- InGaZnO4 in a low-density amorphous state at 5.24 g/cm³, O atom (neighbours Ga at 1.82 Å (which has 4 O), Zn at 1.90 Å (4 O), In at 2.15 Å (5 O); 2.56 Å from the defect) at interstitial H (charge 0; as H on metal; nearest metals Zn at 1.8 Å, In at 2.7 Å, In at 3.0 Å, Zn at 3.4 Å and Zn at 3.5 Å): r2SCAN (remark: a learned potential made the glass; this form is never the stable one in HSE06) contact hyperfine parameter for O-17 -37.5 MHz, smallest-magnitude ¹⁷O A-tensor principal component -21.2 MHz, ¹⁷O hyperfine principal value (intermediate in magnitude) -21.6 MHz, largest-magnitude principal value of the ¹⁷O hyperfine tensor -69.8 MHz
- amorphous In-Ga-Zn oxide (In:Ga:Zn = 1:4:1), O atom (neighbours Ga at 1.93 Å (which has 5 O), Ga at 1.97 Å (4 O), Ga at 1.97 Å (5 O), Zn at 2.09 Å (4 O); 3.61 Å from the defect) at an O vacancy holding one H (charge 0; as H on metal; the missing O was bonded to 1 In, 2 Ga and 1 Zn; nearest metals Ga at 1.8 Å, Zn at 2.1 Å, In at 2.3 Å, Ga at 2.5 Å and Ga at 3.5 Å): HSE06 on r2SCAN geometries (remark: not checked against measurements; a learned potential made the glass; it may ionize in a larger cell; this form is never the stable one in HSE06) contact hyperfine parameter for O-17 -103 MHz, smallest-magnitude ¹⁷O A-tensor principal component -93.0 MHz, ¹⁷O hyperfine principal value (intermediate in magnitude) -94.0 MHz, largest-magnitude principal value of the ¹⁷O hyperfine tensor -122 MHz
- amorphous In-Ga-Zn-O (In:Ga:Zn = 4:2:3), O atom (neighbours Ga at 1.92 Å (which has 3 O), Ga at 2.02 Å (5 O), In at 2.19 Å (6 O), In at 2.22 Å (6 O); 2.96 Å from the defect) at an O vacancy (charge +1; the missing O was bonded to 1 In, 1 Ga and 1 Zn; nearest metals Ga at 1.7 Å, Zn at 1.9 Å, In at 2.1 Å, In at 3.2 Å and Ga at 3.3 Å): HSE06 on r2SCAN geometries (remark: not checked against measurements; a learned potential made the glass; this form is never the stable one in HSE06) contact hyperfine parameter for O-17 -33.4 MHz, smallest-magnitude ¹⁷O A-tensor principal component -26.4 MHz, ¹⁷O hyperfine principal value (intermediate in magnitude) -26.7 MHz, largest-magnitude principal value of the ¹⁷O hyperfine tensor -47.0 MHz
- amorphous In-Ga-Zn oxide (In:Ga:Zn = 1:2:1), O atom (neighbours Ga at 1.88 Å (which has 4 O), Ga at 1.94 Å (4 O), In at 2.19 Å (5 O), In at 2.43 Å (5 O); 2.96 Å from the defect) at an O vacancy holding one H (charge 0; as H on metal; the missing O was bonded to 3 In and 1 Ga; nearest metals Ga at 2.2 Å, In at 2.4 Å, In at 2.5 Å, In at 2.6 Å and Zn at 3.1 Å): LAK on r2SCAN geometries (remark: not checked against measurements; a learned potential made the glass; it may ionize in a larger cell; this form is never the stable one in HSE06) contact hyperfine parameter for O-17 -113 MHz, smallest-magnitude ¹⁷O A-tensor principal component -102 MHz, ¹⁷O hyperfine principal value (intermediate in magnitude) -103 MHz, largest-magnitude principal value of the ¹⁷O hyperfine tensor -135 MHz
- amorphous In-Ga-Zn-O (In:Ga:Zn = 3:1:2), O atom (neighbours Zn at 1.87 Å (which has 3 O), Zn at 1.97 Å (4 O), In at 2.14 Å (6 O); 3.0 Å from the defect) at an O vacancy (charge +1; the missing O was bonded to 1 In, 1 Ga and 2 Zn; nearest metals Ga at 2.0 Å, Zn at 2.1 Å, Zn at 2.3 Å, In at 2.6 Å and Ga at 3.3 Å): r2SCAN (remark: not checked against measurements; a learned potential made the glass; this form is never the stable one in HSE06) contact hyperfine parameter for O-17 -13.0 MHz, smallest-magnitude ¹⁷O A-tensor principal component -7.5 MHz, ¹⁷O hyperfine principal value (intermediate in magnitude) -7.7 MHz, largest-magnitude principal value of the ¹⁷O hyperfine tensor -23.8 MHz
- Ga-Zn-O in the amorphous phase (Ga:Zn at. ratio 1:5), O atom (neighbours Zn at 1.89 Å (which has 3 O), Zn at 1.99 Å (3 O), Zn at 1.99 Å (4 O), Zn at 2.05 Å (4 O); 2.97 Å from the defect) at an O vacancy (charge +1; the missing O was bonded to 5 Zn; nearest metals Zn at 2.2 Å, Zn at 2.2 Å, Zn at 2.3 Å, Zn at 2.4 Å and Zn at 2.7 Å): LAK on r2SCAN geometries (remark: not checked against measurements; a learned potential made the glass; it may ionize in a larger cell; this form is never the stable one in HSE06) contact hyperfine parameter for O-17 -78.0 MHz, smallest-magnitude ¹⁷O A-tensor principal component -69.0 MHz, ¹⁷O hyperfine principal value (intermediate in magnitude) -69.0 MHz, largest-magnitude principal value of the ¹⁷O hyperfine tensor -96.0 MHz
- amorphous In-Ga-Zn-O (In:Ga:Zn = 1:3:6), O atom (neighbours Zn at 1.90 Å (which has 3 O), Zn at 1.93 Å (3 O), Zn at 1.99 Å (4 O), Zn at 2.08 Å (4 O); H at 2.29 Å; 1.85 Å from the defect) at an O vacancy holding one H (charge 0; as H on metal; the missing O was bonded to 1 Ga and 3 Zn; nearest metals Zn at 1.6 Å, Zn at 1.7 Å, Zn at 1.8 Å, Zn at 3.5 Å and Zn at 3.5 Å): LAK on r2SCAN geometries (remark: not checked against measurements; a learned potential made the glass; this form is never the stable one in HSE06) contact hyperfine parameter for O-17 -48.2 MHz, smallest-magnitude ¹⁷O A-tensor principal component -29.3 MHz, ¹⁷O hyperfine principal value (intermediate in magnitude) -29.7 MHz, largest-magnitude principal value of the ¹⁷O hyperfine tensor -85.6 MHz
- amorphous In-Ga-Zn-O (In:Ga:Zn = 2:1:1), O atom (neighbours Zn at 1.90 Å (which has 3 O), In at 2.10 Å (4 O), Ga at 2.16 Å (4 O), In at 2.37 Å (6 O); 2.61 Å from the defect) at an O vacancy (charge +1; the missing O was bonded to 1 In, 1 Ga and 1 Zn; nearest metals Ga at 1.8 Å, In at 2.3 Å, Zn at 2.6 Å, Ga at 3.4 Å and Zn at 3.5 Å): LAK on r2SCAN geometries (remark: not checked against measurements; a learned potential made the glass; it may ionize in a larger cell; this form is never the stable one in HSE06) contact hyperfine parameter for O-17 -125 MHz, smallest-magnitude ¹⁷O A-tensor principal component -109 MHz, ¹⁷O hyperfine principal value (intermediate in magnitude) -110 MHz, largest-magnitude principal value of the ¹⁷O hyperfine tensor -155 MHz
- Ga-Zn-O in the amorphous phase (Ga:Zn at. ratio 1:1), O atom (neighbours Ga at 1.86 Å (which has 3 O), Ga at 1.88 Å (4 O), Zn at 1.95 Å (4 O); 3.01 Å from the defect) at an O vacancy (charge +1; the missing O was bonded to 1 Ga and 2 Zn; nearest metals Ga at 1.6 Å, Zn at 1.8 Å, Zn at 2.3 Å, Ga at 3.1 Å and Ga at 3.5 Å): LAK on r2SCAN geometries (remark: not checked against measurements; a learned potential made the glass; this form is never the stable one in HSE06) contact hyperfine parameter for O-17 -40.9 MHz, smallest-magnitude ¹⁷O A-tensor principal component -24.2 MHz, ¹⁷O hyperfine principal value (intermediate in magnitude) -24.6 MHz, largest-magnitude principal value of the ¹⁷O hyperfine tensor -74.1 MHz
- amorphous Ga-Zn oxide (Ga:Zn = 5:1), O atom (neighbours Ga at 1.85 Å (which has 4 O), Zn at 1.88 Å (4 O), Zn at 1.91 Å (5 O); 5.19 Å from the defect) at an O vacancy holding one H (charge 0; as H on metal; the missing O was bonded to 3 Ga; nearest metals Ga at 1.8 Å, Ga at 1.9 Å, Ga at 2.3 Å, Ga at 2.9 Å and Ga at 3.3 Å): r2SCAN (remark: not checked against measurements; a learned potential made the glass; this form is never the stable one in HSE06) contact hyperfine parameter for O-17 -76.0 MHz, smallest-magnitude ¹⁷O A-tensor principal component -60.0 MHz, ¹⁷O hyperfine principal value (intermediate in magnitude) -61.0 MHz, largest-magnitude principal value of the ¹⁷O hyperfine tensor -105 MHz
- amorphous In-Ga-Zn-O (In:Ga:Zn = 2:3:1), O atom (neighbours Ga at 1.96 Å (which has 3 O), Zn at 1.97 Å (4 O), Ga at 2.03 Å (5 O), In at 2.19 Å (5 O); 2.45 Å from the defect) at an O vacancy (charge +1; the missing O was bonded to 1 In and 2 Ga; nearest metals Ga at 1.8 Å, In at 2.3 Å, Ga at 2.6 Å, Ga at 3.4 Å and Ga at 3.8 Å): r2SCAN (remark: not checked against measurements; a learned potential made the glass; this form is never the stable one in HSE06) contact hyperfine parameter for O-17 -156 MHz, smallest-magnitude ¹⁷O A-tensor principal component -143 MHz, ¹⁷O hyperfine principal value (intermediate in magnitude) -144 MHz, largest-magnitude principal value of the ¹⁷O hyperfine tensor -182 MHz
- In-Ga-O in the amorphous phase (In:Ga at. ratio 1:2), O atom (neighbours Ga at 1.86 Å (which has 4 O), Ga at 1.91 Å (4 O), Ga at 2.04 Å (4 O); 2.67 Å from the defect) at an O vacancy holding one H (charge 0; as H on metal; the missing O was bonded to 2 In and 1 Ga; nearest metals In at 1.8 Å, Ga at 1.9 Å, In at 2.4 Å, Ga at 3.2 Å and Ga at 3.3 Å): LAK on r2SCAN geometries (remark: not checked against measurements; a learned potential made the glass; it may ionize in a larger cell; this form is never the stable one in HSE06) contact hyperfine parameter for O-17 -56.3 MHz, smallest-magnitude ¹⁷O A-tensor principal component -49.0 MHz, ¹⁷O hyperfine principal value (intermediate in magnitude) -49.4 MHz, largest-magnitude principal value of the ¹⁷O hyperfine tensor -70.3 MHz
- In-Ga-O in the amorphous phase (In:Ga at. ratio 1:5), O atom (neighbours Ga at 1.82 Å (which has 4 O), Ga at 1.85 Å (4 O), In at 2.10 Å (4 O); 2.69 Å from the defect) at an O vacancy holding one H (charge 0; as H on metal; the missing O was bonded to 1 In and 2 Ga; nearest metals Ga at 1.8 Å, In at 2.1 Å, Ga at 2.7 Å, Ga at 3.5 Å and Ga at 3.6 Å): LAK on r2SCAN geometries (remark: not checked against measurements; a learned potential made the glass; it may ionize in a larger cell; this form is never the stable one in HSE06) contact hyperfine parameter for O-17 -121 MHz, smallest-magnitude ¹⁷O A-tensor principal component -112 MHz, ¹⁷O hyperfine principal value (intermediate in magnitude) -112 MHz, largest-magnitude principal value of the ¹⁷O hyperfine tensor -137 MHz
- In-Zn-O in the amorphous phase (In:Zn at. ratio 1:5), O atom (neighbours Zn at 1.89 Å (which has 4 O), Zn at 1.93 Å (4 O), In at 2.09 Å (5 O); 3.3 Å from the defect) at an O vacancy (charge +1; the missing O was bonded to 3 In; nearest metals In at 2.0 Å, In at 2.0 Å, In at 2.2 Å, Zn at 3.2 Å and Zn at 3.2 Å): r2SCAN (remark: not checked against measurements; a learned potential made the glass; it may ionize in a larger cell; this form is never the stable one in HSE06) contact hyperfine parameter for O-17 -33.6 MHz, smallest-magnitude ¹⁷O A-tensor principal component -22.6 MHz, ¹⁷O hyperfine principal value (intermediate in magnitude) -22.9 MHz, largest-magnitude principal value of the ¹⁷O hyperfine tensor -55.3 MHz
- Ga-Zn-O in the amorphous phase (Ga:Zn at. ratio 1:2), O atom (neighbours Zn at 1.87 Å (which has 3 O), Zn at 1.88 Å (4 O), Zn at 1.98 Å (4 O); 2.46 Å from the defect) at interstitial H (charge 0; as a hydroxyl; nearest metals Ga at 2.4 Å, Zn at 2.5 Å, Ga at 2.6 Å, Zn at 2.7 Å and Zn at 2.8 Å): HSE06 on r2SCAN geometries (remark: not checked against measurements; a learned potential made the glass; this form is never the stable one in HSE06) contact hyperfine parameter for O-17 -67.0 MHz, smallest-magnitude ¹⁷O A-tensor principal component -55.7 MHz, ¹⁷O hyperfine principal value (intermediate in magnitude) -56.3 MHz, largest-magnitude principal value of the ¹⁷O hyperfine tensor -89.1 MHz
- amorphous In-Ga-Zn oxide (In:Ga:Zn = 5:1:3), O atom (neighbours Zn at 1.93 Å (which has 3 O), In at 2.18 Å (5 O), In at 2.22 Å (5 O), In at 2.24 Å (5 O); 2.61 Å from the defect) at an O vacancy (charge +1; the missing O was bonded to 2 In and 2 Zn; nearest metals Zn at 2.0 Å, Zn at 2.0 Å, In at 2.5 Å, In at 2.7 Å and Zn at 2.8 Å): r2SCAN (remark: not checked against measurements; a learned potential made the glass; it may ionize in a larger cell; this form is never the stable one in HSE06) contact hyperfine parameter for O-17 -49.0 MHz, smallest-magnitude ¹⁷O A-tensor principal component -42.2 MHz, ¹⁷O hyperfine principal value (intermediate in magnitude) -42.4 MHz, largest-magnitude principal value of the ¹⁷O hyperfine tensor -62.3 MHz